DFT results

Mg3TeSe2 [#9] | r²SCAN | formation energy: -1.32 eV/atom